NbCuAl in I4mm, neutral Nb vacancy, 27-atom cell, from the pure elements | DFT (PBEsol) | defect formation enthalpy ΔH_f: 2.48 eV
Sc3Ir2Ga3 in P31m, neutral Ir-on-Ga antisite, 24-atom cell, from the pure elements | PET-OMAD-S (machine-learned potential) | defect formation enthalpy ΔH_f: 0.26 eV
trigonal NiRe2O8 in #164, neutral O vacancy (V_O) (1-fold site), 33-atom cell, from the pure elements | HSE06 hybrid DFT (remark: doubtful: it includes the strain energy of another functional's geometry) | defect formation enthalpy ΔH_f: 3.39 eV
tetragonal ZrTa2Al4 in #139, neutral Al-on-Zr antisite (Al_Zr), 28-atom cell, from the pure elements | r2SCAN meta-GGA | defect formation enthalpy ΔH_f: 3.20 eV